Simulation summary

r²SCAN+U and HSE06 gives gamma-CoV2O6 [P-1] a static k value of 15.1. r²SCAN+rVV10 predicts that Ba<sub>2</sub>LaMnSe<sub>5</sub> [Cmc2<sub>1</sub>] has a first moment of the normalized phonon density of states of 114 cm⁻¹, a first-moment Debye temperature of 219 K, a maximum phonon gap of 31 cm⁻¹, a zero-point vibrational energy (ZPVE) of 21.2 meV atom⁻¹ and a specific isochoric heat capacity c<sub>v</sub> at T = 298 K of 0.252 J/g·K. r²SCAN gives Pr<sub>2</sub>MgNi<sub>2</sub> [P4/mbm] a square root of the c-axis mean-square displacement (MSD) of Pr at 298 K of 0.098 angstrom, a root mean square atomic displacement (Pr, ⊥ c, 298 K) of 0.100 angstrom, a square root of the c-axis mean-square displacement (MSD) of Mg at 298 K of 0.119 angstrom, a root mean square atomic displacement (Mg, ⊥ c, 298 K) of 0.116 angstrom, a square root of the c-axis mean-square displacement (MSD) of Ni at 298 K of 0.116 angstrom and a root mean square atomic displacement (Ni, ⊥ c, 298 K) of 0.129 angstrom. HSE06+SOC predicts that electrons in Li3SbO4 [P2/c] has a max. power factor/τ (T = 300 K) of 3.1 ×10¹⁰ W/(m K² s), a max. power factor/τ (T = 600 K) of 8.4 ×10¹⁰ W/(m K² s) and a max. power factor/τ (T = 900 K) of 15 ×10¹⁰ W/(m K² s). r²SCAN gives Sr2YSbO6 [P21/c] a r.m.s. amplitude of vibration of antimony parallel to the a axis at 298 K of 0.052 angstrom, a square root of the b-axis mean-square displacement of Sb at 298 K of 0.052 angstrom, a square root of the c-axis mean-square displacement (MSD) of Sb at 298 K of 0.052 angstrom, a r.m.s. amplitude of vibration of oxygen parallel to the a axis at 298 K of 0.087 angstrom, a square root of the b-axis mean-square displacement of O at 298 K of 0.091 angstrom and a square root of the c-axis mean-square displacement (MSD) of O at 298 K of 0.089 angstrom. r²SCAN gives Ba<sub>2</sub>Pd(AsO<sub>4</sub>)<sub>2</sub> [C2/m] (T = 600 K) a median mean free path Λ of thermal energy carriers of 9.5 nm, a median heat-carrier speed of 2.2 km/s and a median relaxation time of heat-carrying phonons of 4.1 ps. r²SCAN predicts that BaLa<sub>2</sub>O<sub>4</sub> [Fd-3m] has a phonon cutoff frequency of 493 cm⁻¹, a highest zone-center longitudinal optical phonon frequency of 492 cm⁻¹, a first moment of the normalized phonon density of states of 231 cm⁻¹, a first-moment Debye temperature of 443 K, a maximum phonon gap of 75 cm⁻¹ and a zero-point vibrational energy (ZPVE) of 42.9 meV atom⁻¹. HSE06+SOC gives holes in wurtzite GaAs [P63mc] an absolute Seebeck coefficient S(T = 300 K) at doping level N = 1e+18 cm⁻³ of 357 μV/K, an absolute Seebeck coefficient S(T = 300 K) at doping level N = 1e+19 cm⁻³ of 189 μV/K, an absolute Seebeck coefficient S(T = 300 K) at doping level N = 1e+20 cm⁻³ of 89 μV/K and an absolute Seebeck coefficient S(T = 300 K) at doping level N = 1e+21 cm⁻³ of 31 μV/K.